DFT results

compound	system	method	remark	H<sub>rel</sub> (298 K, separated reactants as zero) [kJ mol⁻¹]
entrance-channel complex of the gas-phase NbH<sub>3</sub>Cl<sub>2</sub> + BH<sub>3</sub> → NbH<sub>4</sub>Cl + BH<sub>2</sub>Cl exchange reaction	multiplicity: singlet	ωB97M-V//ωB97X-D3(BJ)	not checked against measurements	-163.7
product complex of the gas-phase protolysis Rh(EtCp)(CO)2 + CH3OH → Rh(CH3O)(CO)2 + EtCpH	singlet; EtCpH: 1-ethylcyclopentadiene	PW6B95-D3(BJ)//ωB97X-D3(BJ)	not checked against measurements	77.1
reactant complex of the gas-phase abstraction Co(Me-amd)2 + CH3 → Co(CH3NC(CH2)NCH3)(Me-amd) + CH4	quintet; Me-amd: N,N'-dimethylacetamidinate	ωB97M-V//ωB97X-D3(BJ)	not checked against measurements	-8.1
product complex of the gas-phase protonolysis Nb(N(CH<sub>3</sub>)<sub>2</sub>)5 + HCOOH → Nb(N(CH<sub>3</sub>)<sub>2</sub>)4(HCOO) + HN(CH<sub>3</sub>)<sub>2</sub>	multiplicity: singlet	PBE0-D3(BJ)//ωB97X-D3(BJ)	not checked against measurements	-122.4
reactant complex of the gas-phase oxidative addition MoHCp(CO)2 + CH3OH → MoH2(CH3O)Cp(CO)2	multiplicity: singlet	ωB97M-V//ωB97X-D3(BJ)	not checked against measurements	-94.8
the reactant complex of the gas-phase protolysis Al(CH3)ClF + HF → AlClF2 + CH4	singlet	r2SCAN-D4//ωB97X-D3(BJ)	not checked against measurements	-57.6
the reactant complex of the gas-phase addition WOF4 + HCOOH → W(HCOO)(OH)F4	singlet	PBE0-D3(BJ)//ωB97X-D3(BJ)	not checked against measurements	-53.1
ScBr<sub>2</sub>Cl···HCl precursor complex on the gas-phase protolysis pathway to ScBrCl<sub>2</sub> + HBr	multiplicity: singlet	PW6B95-D3(BJ)//ωB97X-D3(BJ)	not checked against measurements	-56.3